Calculated properties

formula; space group; case; method; remark; result
Os2Al3; I4/mmm; free-standing [110] nanowire (d = 0.44 nm), 5 atoms per repeat, as Al3Os2; DFT-r2SCAN; "partly reconstructed from the ideal cut; magnetic here, unlike the bulk, perhaps spuriously"; DOS at E_F 0.180 states/(eV atom)
AlH(CH3) adsorbed on Al-terminated θ-CuAl2(001) precovered with 1.1 iPr-amd per nm²; -; 1.83 nm² cell, iPr-amd: N,N'-diisopropylacetamidinate; rev-vdW-DF2; -; "Bader net charge Q_ads -0.05 e; change in work function due to adsorption 0.09 eV; top harmonic vibrational frequency of the adsorbed species 3004 1/cm"
Al; Fm-3m; random distribution of In on the Al sublattice, 25.0 per 100 lattice sites, atoms at rest, averaged over directions; r²SCAN + Kubo-Greenwood on PBEsol geometries; a cell changed shape, which a film might not allow; "residual electrical resistivity 5.7 micro-ohm cm; residual electrical resistivity normalized by defect concentration 0.23 μΩ cm per % of sites"
reaction Hdmap* → dmap* + H* on Al-terminated NiAl(100); -; Hdmap: 1-dimethylamino-2-propanol, dmap: 1-dimethylamino-2-propoxide; r²SCAN+rVV10//rev-vdW-DF2; not checked against measurements; reaction energy with each species adsorbed separately -1.66 eV
hexagonal La2O3; P-3m1; Ir on La's site; DFT-HSE06; this charge state isn't settled; "distance between Ir and its nearest neighbor O in the +1 charge state 1.88 Å; Ir off-site displacement, q = +1 1.01 Å; distance between Ir and its nearest neighbor O in the 0 charge state 1.87 Å; Ir off-site displacement, q = 0 1.09 Å; distance between Ir and its nearest neighbor O in the -1 charge state 1.97 Å; Ir off-site displacement, q = -1 1.20 Å"
gas-phase oxidative addition Pt(CH3)2(cod) + SiH2Cl2 → Pt(SiH2Cl)(CH3)2(cod)Cl; -; cod: 1,5-cyclooctadiene; ωB97M-V//ωB97X-D3(BJ); -; "Eckart tunneling coefficient of the highest-lying transition state at 100 °C 1; Eckart tunneling coefficient of the highest-lying transition state at 200 °C 1; Eckart tunneling coefficient of the highest-lying transition state at 300 °C 1; Eckart tunneling coefficient of the highest-lying transition state at 400 °C 1"
N vacancy with added H and F near the interface of Si3N4 on the polar faces of GaN; -; 1.2 Å into the amorphous Si3N4 from interface 1, the Ga face, (0001), of GaN against Si3N4; DFT-r2SCAN; "one site in one model; this method missed its lab check"; "Si-H bond distance, charge state +1 1.451 Å; ω_e of the Si-H stretch, charge state +1 2461 1/cm; anharmonic Si-H stretch wavenumber, charge state +1 2421 1/cm; harmonic Si-D bond-stretching wavenumber, charge state q = +1 1770 1/cm; anharmonic Si–D stretching-mode wavenumber (q = +1) 1749 1/cm"
diffusion of N along the Σ11 (113)[1-10] symmetric tilt GB in fcc Ir; -; -; DFT-PBEsol; the same calculation in r2SCAN missed its lab check; "energy barrier for interstitial nitrogen migration parallel to [1-10] 1.04 eV; energy barrier for interstitial nitrogen migration parallel to [33-2] 1.54 eV"
zinc-blende SiC (3C, F-43m) containing 7.6×10²⁰ Tl atoms/cm³ in place of 1.56% of the C atoms; -; periodic array of neutral dopants, at the undoped r2SCAN lattice, no spin-orbit coupling; DFT-r2SCAN; "not checked against measurements; its carriers are neither clearly free nor bound"; "theoretical E − E_VBM of the second-lowest majority-spin impurity band in the gap, band average 1.52 eV; theoretical E_min − E_VBM of the second-lowest majority-spin impurity band in the gap 1.34 eV; theoretical top of the second-lowest majority-spin impurity band in the gap above the valence band edge 1.71 eV; filling of the second-lowest majority-spin impurity band in the gap 100 %; fraction on the thallium atom of the second-lowest majority-spin impurity band in the gap 30 %; contribution of the neighbors of Tl to the second-lowest majority-spin impurity band in the gap 24 %"
HBr-adsorbed rutile SnO2(110) (surface density 2.3 HBr nm⁻², no preadsorbed species); -; 1.29 nm² cell; HSE06//r²SCAN+rVV10; sensitive to the slab's thickness; shift of the vacuum level from the unmodified surface, relative to the potential deep in the slab -0.11 eV
ZnInGaO4; R3m; substitutional Ag impurity at the Ga site (Ag_Ga), ordered model, neutral; r²SCAN + T-matrix; "not checked against measurements; the real, disordered material conducts heat much less well"; f_res,min from the phonon scattering phase shifts, sharp or broad resonance 2.3 THz
gas-phase dissociation V(vinyl)4 → V(vinyl)3 + C2H3; -; -; ωB97M-V//ωB97X-D3(BJ); not checked against measurements; 0 K bond dissociation energy 2.07 eV
Si–O bond cleavage in the low-k organosilicate cluster model Si(CH3)2(OH)–OSi(OH)3 by HF2⁻ with NH4⁺ in aqueous solution; -; 3 further explicit waters, etchant at 1 mol/L, its parts already together, associative path; ωB97M-V/SMD//B3LYP-D4; this method missed its lab check; "Gibbs free energy of the reactant complex relative to the separated reactants at 25 °C 7.0 kJ/mol; ΔG‡(TS1) vs. separated reactants (Si–F formation, 25 °C) 67.7 kJ/mol; ΔG(separated reactants → intermediate adduct) at 25 °C 58.0 kJ/mol; Gibbs free energy of TS2 (Si–O bond cleavage with H transfer) relative to the separated reactants at 25 °C 68.5 kJ/mol; ΔG(separated reactants → product complex) at 25 °C 15.4 kJ/mol"
zinc-blende GaAs; F-43m; Pd migration by the interstitial mechanism, path: the lowest for long-range travel, charge 0; DFT-PBEsol; "a rival form or path lies close; an unconfirmed saddle; the same calculation in r2SCAN missed its lab check"; "migration volume ΔV_m = ∂E_m/∂P -4.6 Å^3; strain derivative of the migration barrier for biaxial strain in the (001) plane (tensile positive), minimum over orientations 21 meV/%; strain derivative of the migration barrier for biaxial strain in the (001) plane (tensile positive), maximum over orientations 24 meV/%; lower limit over orientations of the slope of hopping barrier versus tensile strain, uniaxial loading along [110] 4 meV/%; highest change in migration barrier per unit tensile strain over all orientations, uniaxial stress along [110] 19 meV/%"
BeSe; F-43m; (100) cleavage, cut between atomic planes 1.29 Å apart, with Se outermost on one side and Be on the other; DFT-r2SCAN; -; "decohesion stress at 1.05 Å opening without atomic relaxation 32.2 GPa; decohesion stress at 1.4 Å opening without atomic relaxation 24.7 GPa; decohesion stress at 1.9 Å opening without atomic relaxation 11.6 GPa; decohesion stress at 2.6 Å opening without atomic relaxation 3.03 GPa; decohesion stress at 3.6 Å opening without atomic relaxation 0.73 GPa"
Si monovacancy in the vicinity of the Si0.75Ge0.25(110)/SiO2 interface with Si0.75Ge0.25 biaxially strained to the Si lattice parameter; -; 6.7 Å into the Si0.75Ge0.25 from interface 1, at a site bonded to 2 Ge + 2 Si; DFT-HSE06; "one site in one model; this method missed its lab check"; isotropic hyperfine coupling constant A_iso of the 29Si nucleus with the most spin density, charge state -1 -407.9 MHz
Ti; P63/mmc; self-supporting film (orientation (10-11), thickness 0.67 nm), 6 atomic layers, both faces Ti-terminated and cut 0.37 Å above the next layer; DFT-r2SCAN; "not checked against measurements; magnetic here, unlike the bulk, perhaps spuriously"; "energy per atom relative to the bulk crystal at 0 K 0.644 eV atom⁻¹; energy relative to bulk, normalised to the nominal surface area (T = 0 K) 1.99 J/m²"
amorphous Ga-Zn oxide (Ga:Zn = 1:1); -; "O atom (bonded to 2 Ga and 1 Zn; 2.87 Å from the defect) at an O vacancy (charge 0; the missing O was bonded to 2 Ga and 1 Zn; nearest metals Ga at 1.7 Å, Zn at 1.9 Å, Ga at 2.9 Å, Ga at 3.0 Å and Ga at 3.6 Å)"; DFT-r2SCAN; "such values missed their lab check; a learned potential made the glass; includes a lasting rearrangement of the glass; the sign means little, as η is near 1"; "¹⁷O quadrupolar coupling constant C_Q 3.88 MHz; η (EFG) 0.97"
bulk Si (Fd-3m) containing Be_Si defects at a site fraction of 0.781% (3.9×10²⁰ cm⁻³); -; periodic array of neutral dopants, at the undoped r2SCAN lattice, no spin-orbit coupling; DFT-r2SCAN; the same calculation in HSE06 missed its lab check; "theoretical E_g(charged) − E_g(neutral) for the undoped host with as many holes in jellium 0.016 eV; m*_opt (undoped host + jellium, same hole concentration) 0.366 m_0; unscreened plasma energy of the undoped host at the same hole concentration with a jellium background 1.71 eV"
bixbyite In2O3; Ia-3; Mo on In's site next to interstitial H, on the In site with 6 O neighbours at a mean 2.19 Å, net spin 1 μB at charge +3 and 2 μB at charge +2; DFT-r2SCAN; "the pair isn't bound at some charges; the host also self-traps holes; from an extrapolated curve; such barriers missed their lab check, and real ones can be far lower"; "classical hole capture barrier at charge +2 from the configuration coordinate diagram 0.08 eV; ΔE_b for h⁺ capture (Marcus), initial charge state +2 0.10 eV"
SiO2(101) (α-cristobalite, 4.9 single silanols/nm²); -; band of the symmetric N-C stretch of CH3 bonded to N (2 modes per cell) at the reacting site after the step O-Mo(NMe2)3* → O-MoH(NMe2)2* + MeN=CH2 (earlier: Mo(NMe2)4 binds at O-H and loses NMe2 as HNMe2), 1.6 nm² cell; DFT-PBEsol; "not checked against measurements; the product may have lower forms"; absolute IR intensity A per cell (E-field perpendicular to the surface) 80 km/mol
(111) face of silicon whose topmost atoms each carry a single hydrogen atom; -; "surface Si atom (bonded to H and 3 Si; 0.9 Å below the adsorbate-free surface's top heavy atom) beside reacted SOCl2 (split into ClOS (on Si) and Cl (on Si)), coverage 0.87 per nm²"; HSE06 ΔSCF on r²SCAN+rVV10 geometries; "its lab check passed, but had no case like this; other products may be lower"; "Si 2p3/2 BE (vs. E_vac of the adsorbate-free surface, one-point calibration to experiment) 104.15 eV; Si 2p3/2 binding energy shift relative to the substrate peak 0.09 eV"
a regular Al-O bond near the interface of Al2O3 on Ge(001); -; 0.9 Å into the amorphous Al2O3 from interface 1, the upper (001) face of Ge against Al2O3, total charge 0, reaction: Al-O + HF → Al-F + H-O; r²SCAN+rVV10; "one path at one site in one model; not checked against measurements"; initial-state energy relative to the isolated neutral site and gas-phase HF -0.64 eV
amorphous In-Ga-Zn oxide (In:Ga:Zn = 2:1:2); -; "O atom (bonded to 2 In and 1 Zn; 2.85 Å from the defect) at an O vacancy with one H 2.2 Å away (charge -1; as H on metal; the missing O was bonded to 2 In and 1 Zn; the metals nearest to the vacant site are Zn at 1.7 Å, In at 2.0 Å, In at 2.4 Å, Zn at 2.9 Å and Ga at 3.5 Å)"; LAK on r²SCAN geometries; "such values missed their lab check; a learned potential made the glass; metals trap two of the electrons, and in HSE06 such forms are almost never as stable as charge +1"; ¹⁷O quadrupolar coupling constant C_Q 4.37 MHz
monoclinic HfO2; P21/c; Nb–Sc defect pair (Nb_Hf–Sc_Hf), charge 0, atom: Sc with 7 O at 2.06 to 2.27 Å, part of the defect; r²SCAN ΔSCF; such values missed their lab check, which had only other elements; "Sc 2p XPS chemical shift vs. Sc on the Hf site (q = -1) 0.33 eV; Sc 2p initial-state CLS vs. Sc_Hf (q = -1) 0.35 eV; final-state relaxation contribution to the Sc 2p BE shift (reference: Sc on the Hf sublattice at charge -1) -0.02 eV"
the reaction Mo(CH2CHCH2)Cp(CO)2* → Mo(CH2CHCH2)Cp(CO)* + CO* on Mo(110) precovered with 11.4 O per nm²; -; 1.75 nm² cell; RPBE//rev-vdW-DF2; "the layer rearranges into a higher form than its reference, and a lower one may exist; the layer has a lower arrangement that the search missed; only an estimate, as no saddle converged; the reactant is unbound in this method, so this means little"; E_a from the adsorbed reactant 1.51 eV
a-GaZnO (Ga:Zn = 1:5); -; Zn atom (bonded to 5 O at 1.94 to 2.35 Å), defect-free, quenched sample 4; DFT-r2SCAN; "such values missed their lab check; a learned potential made the glass"; "nuclear quadrupole coupling constant C_Q of ⁶⁷Zn 18.1 MHz; η (EFG) 0.73"
non-crystalline Si3N4 with surface concentrations [NH2] = 4.3 nm⁻² and [NH] = 4.3 nm⁻²; -; "etch step (*N)2SiF2 + HCl(g) → (*N)SiClF2 + *NH (HCl breaking the Si-N back bond; once the site has reacted with 1 HF), at the Si that starts bonded to F at 1.59, F at 1.60, N at 1.71 and N at 1.73 Å, whose 1.71 Å bond breaks, 1.16 nm² cell"; rev-vdW-DF2//r²SCAN+rVV10; "not checked against measurements; its edge-sharing tetrahedra may be unusually reactive; one patch of a glass that a learned potential made; one site of one small amorphous model; the surface is metastable, as it has a lower form"; reaction energy from separated reactants to product -0.26 eV
HfZrO4; Pc; W–H defect pair (W_Hf–H_i), polar orthorhombic phase, Hf and Zr in alternate (001) planes, charge -2, spin 1/2, about C1 symmetry, nucleus: H with 1 W at 1.71 Å, 1 Zr at 2.16 Å and 1 Hf at 2.21 Å, part of the defect, 1.71 Å from the atom with the most spin; DFT-HSE06; -; "smallest-magnitude principal value of the ¹H hyperfine tensor -11.4 MHz; ¹H A-tensor principal component of second-largest magnitude -38.8 MHz; largest-magnitude eigenvalue of A(¹H) -47.1 MHz"
monoclinic ZrO2; P21/c; Ga on Zr's site next to Si on Zr's site, charge 0, spin 1/2, about C1 symmetry, nucleus: Si with 4 O at 1.64 to 1.66 Å, part of the defect, 2.88 Å from the atom with the most spin; DFT-HSE06; "a lower, rearranged state exists; the isotropic part lacks core polarization"; "Fermi-contact hyperfine coupling a for silicon-29 18.5 MHz; ²⁹Si dipolar hyperfine coupling T (A∥ = a_iso + 2T) -0.62 MHz"
the reaction CHCHCHCHCH* → CHCHCHCHC* + H* on Si-terminated Mo5Si3(110); -; -; rev-vdW-DF2; not checked against measurements; reaction energy with each species adsorbed separately 0.04 eV
rutile TiO2; -; substitutional Os impurity at the Ti site (Os_Ti), charge +2, spin 1, about C2h symmetry, nucleus: Ti with 6 O at 1.92 to 2.01 Å, 3.6 Å from the atom with the most spin, mean of 2 alike; PBEsol on HSE06 geometries; not checked against measurements; ⁴⁷Ti quadrupolar coupling constant -17.4 MHz